First-principles data

At the HSE06+D3 level, Ag2GeTe2Se [Cmc21] shows a calculated electronic band gap of 0.73 eV.

At the DFT (r2SCAN) level, the Ac-Zn compound Ac3Zn8 [Immm] shows a G-modulus of 19 GPa and a Young's modulus of 51 GPa.